When a C atom (bonded to 3 H and Hf) of intact adsorbed HfCp2Me2 on Ru(0001)-(2×2) with 0.25 ML of O in hcp sites (surface coverage 0.99 nm⁻²) is calculated with r²SCAN on r²SCAN+rVV10 geometries (remark: at best metastable, as a reacted form is lower), the Q_Bader of C (ground state) is -0.44 e.
When a Zn atom (bonded to 5 O at 1.96 to 2.39 Å) in indium zinc oxide (amorphous, 1 In per 5 Zn) (quenched sample no. 2, free of defects) is calculated with HSE06 on r²SCAN geometries (remark: such values missed their lab check; a learned potential made the glass; the sign means little, as η is near 1), the ⁶⁷Zn C_Q is -15.1 MHz.
When oxygen vacancy near the GeO2/Ge(001) interface (a-GeO2 side, 2.5 Å from interface 2, site with 2 Ge nearest neighbors) is calculated with hybrid DFT (HSE06) (remark: one site in one model; one charge is only metastable; this method missed its lab check), the ε(0/-1) − E_VBM, Ge is 1.19 eV, the depth of the (0/-1) transition level below the Ge conduction band edge is -0.52 eV, the E(0/-1) − E_V, with E_V of amorphous GeO2 is 4.43 eV and the energy from the 0/-1 transition level up to the amorphous GeO2 CBM is 0.75 eV.
We ran hybrid DFT (HSE06) on the P–C complex (P_Si–C_Si) in β-Si3N4 (charge 0, spin 1/2, about C1 symmetry, nucleus: N with 1 C at 1.44 Å and 2 Si at 1.75 to 1.76 Å, 1.44 Å from the atom with the most spin) and found that its ¹⁴N isotropic hyperfine coupling constant is -2.97 MHz, its nitrogen-14 anisotropic hyperfine parameter (A∥ − a)/2 is 3.28 MHz, its ¹⁴N quadrupole coupling constant e²qQ/h is -3.38 MHz, its EFG asymmetry parameter η is 0.88, its net spin within the atom's Voronoi cell is 0.062 electrons and its integrated s spin density inside the atomic PAW sphere is -0.001 electrons.
When a rutile TiO2/HfO2 (100) superlattice (1 and 3 cation planes in turn, stress-free, space group P2, the ideal rutile cell's axes, single domain at 0 K and fixed strain) is calculated with r²SCAN+rVV10 with PBEsol's Born charges and ε∞ (remark: this method missed its lab check; undoped rutile TiO2 comes out much too soft), the directionally averaged static relative permittivity ε_r is 27.6, the static dielectric constant perpendicular to the layers is 27.9, the static dielectric constant ε_0 in the a direction is 27.9, the ε_b(0) is 28.8 and the static dielectric constant along c is 26.0.
When polar orthorhombic (Pca21) ZrO2 with Cr on 6.25% of the cation sites and compensating vacancies on 1.56% of the O sites (stress-free, one quasi-random Zr30Cr2O63 cell, uniform polarization reversal through the tetragonal structure) is calculated with HSE06 on r²SCAN+rVV10 geometries, the calculated E_gap (at the transition state) is 3.66 eV.
When the surface reaction CH2OH_ads → CHOH_ads + H_ads on CoSi(100), Co/Si termination is calculated with optB88-vdW//rev-vdW-DF2 (remark: the same calculation in rev-vdW-DF2 missed its lab check), the E_TS − E_IS, with the adsorbed reactant as initial state is 0.55 eV.
When the vacancy–N complex (Vac_O–N_O) in rutile GeO2 (ground-state structure at each charge state q) is calculated with hybrid DFT (HSE06) (remark: the supercell may bias an open shell's anisotropy; not checked against measurements), the ΔE_f (q = +2, E_F = E_VBM) at a hydrostatic volume change ΔV/V_0 = -1.5% is 105 meV, the ΔE_f (q = +2, E_F = E_VBM) at a hydrostatic volume change ΔV/V_0 = +1.5% is -116 meV, the E_form(ε_biax = -2%) − E_form(ε_biax = 0), (001) plane, q = +2, E_F = E_V is 72 meV, the E_form(ε_biax = +2%) − E_form(ε_biax = 0), (001) plane, q = +2, E_F = E_V is -178 meV, the change in defect formation energy at -1% strain under uniaxial stress along [100] for charge state +2, most favorable orientation, Fermi level at the VBM is 0 meV and the change in defect formation energy at +1% strain under uniaxial stress along [100] for charge state +2, most favorable orientation, Fermi level at the VBM is -33 meV.
We ran r²SCAN on r²SCAN+rVV10 geometries on a vacuum-separated HfO2 (111) slab containing 5 cation planes and constructed from the non-centrosymmetric orthorhombic structure (space group Pca2_1) (polar axis ∥ c, double-sided H2O adsorption at 3 per 45 Å² per face) (remark: not checked against measurements) and found that its energy of the parent bulk crystal relative to the bulk monoclinic (P21/c) phase is 61.7 meV per cation.
We ran RPBE//rev-vdW-DF2 on Rh(CH3C(O)CHC(CH2)O)(acac)2 adsorbed on Rh(211) (acac: acetylacetonate) (remark: the same calculation in rev-vdW-DF2 missed its lab check) and found that its formation energy ΔE_f with respect to solid rhodium and gaseous CH4, H2O and H2 is 20.01 eV.
We ran DFT (r2SCAN) on a freestanding 1.16-nm-thick (100)-oriented thin film of Ta [Im-3m] (thickness 7 ML, temperature 300 K, current direction [001], resolved by atomic-sphere weights) and found that its G_layer/G_total (ballistic, layer 1 from the top) is 13.6 %, its G_layer/G_total (ballistic, layer 2 from the top) is 12.1 %, its G_layer/G_total (ballistic, layer 3 from the top) is 14.1 % and its G_layer/G_total (ballistic, layer 4 from the top) is 20.3 %.
We ran PBEsol (partly with r²SCAN force constants) + T-matrix and Boltzmann transport on an interstitial Zn atom in Ge-I (neutral charge state) (remark: the same calculation in r2SCAN missed its lab check; from a small supercell, whose images affect the defect strongly; the host's gap nearly or wholly closes in this functional; sensitive to a small gap between the defect's levels) and found that its defect concentration giving Δκ_L/κ_L,0 = −10% at 300 K is 1.1e+19 per cm³ and its defect concentration giving Δκ_L/κ_L,0 = −50% at 300 K is 2.3e+20 per cm³.